Computed values

crystal, space group, system, theory, remark, result
ordered In0.75Ga0.25Se, "Cm, no. 8", uniaxially strained by +3.6% along [010], r²SCAN+D3(BJ)-ATM, -, elastic strain energy 6.964 meV atom⁻¹; stress along the uniaxial loading direction (positive for tension) 2.117 GPa
Sn2GeC5, "P3m1, no. 156", -, r²SCAN+rVV10, -, density of electronic states g(E) within roughly 0.4 eV on either side of the Fermi level 0.125 states/eV per atom
ordered Sr0.5Ca0.5SnO3, "P4/mmm, no. 123", -, PBE, doubtful: it includes the strain energy of another functional's geometry, formation energy from the elements -2.1 eV/atom
MoSnHfSe6, "P3m1, no. 156", -, rev-vdW-DF2, -, volume 24 Å³/atom
HfMo, "Pm-3m, no. 221", -, MS2, -, volume 18 Å³/atom
Pb3SeTe2, "P-3m1, no. 164", -, CHGNet 0.3.0 (machine-learned potential), -, elastic stiffness constant C44 3.02 GPa; Poisson's ratio (Hill) 0.452; longitudinal wave speed cL in a polycrystal 2.113 km/s; transverse acoustic velocity vT in polycrystalline form 0.624 km/s; Debye characteristic temperature from elastic data 65.55 K
NdLaCo10, Pmmm, -1% biaxial strain in the (100) plane, PBE, -, density of electronic states g(E) within roughly 0.4 eV on either side of the Fermi level 1.774 states/eV per atom; max. atomic spin moment ms 2.635 Bohr magnetons; elastic strain energy -27.30 meV atom⁻¹; average of the two in-plane principal stresses (tension taken as positive) -2.350 GPa
ordered In0.875Al0.125P0.375Sb0.625, "P3m1, no. 156", -, PBE, doubtful: it includes the strain energy of another functional's geometry, formation energy from the elements -0.1 eV/atom
ordered Ge0.5Si0.5O2, "Imm2, no. 44", -, PBE, -, formation energy from the elements -2.2 eV/atom
Sr2LaRuO6, "R-3, no. 148", -, MACE-MPA-0 (machine-learned potential), not the ground state, min. optical phonon freq. at Γ (imag. as negative) 90.84 cm-1
CuZnS2, "P-4m2, no. 115", -, PET-OMat-S (machine-learned potential), -, bulk modulus B 75 GPa
TaNbO5, "Pmc21, no. 26", under biaxial strain of -1.5% in the (010) plane, r2SCAN, -, volume 17 Å³/atom
SnSi3, P-3m1, -1% biaxial strain in the (10-10) plane, PET-OMat-S (machine-learned potential), without LO-TO splitting, top zone-centre optical mode 468 cm-1
VSSe, "P-6m2, no. 187", -, PBE+D3(BJ), -, density of electronic states g(E) within roughly 0.2 eV on either side of the Fermi level 0.494 states/eV per atom; degree of spin polarisation around EF -26.87 %; max. atomic spin moment ms 0.752 Bohr magnetons
Ca2TiNbO6, "P4/mmm, no. 123", -, PBEsol, -, theoretical density 4.372 g/cc; avg. NN distance rNN 2.088 Å; a-axis length 3.918 Å; unit-cell parameter c 7.842 Å; ⟨d⟩ from the Ca site to its 12 NNs 2.775 Å
ordered Sn0.2Si0.3Ge0.5, "Imm2, no. 44", under biaxial strain of +1% in the (001) plane, PET-OMAD-S (machine-learned potential), -, elastic strain energy 1.436 meV atom⁻¹; average of the two in-plane principal stresses (tension taken as positive) 0.947 GPa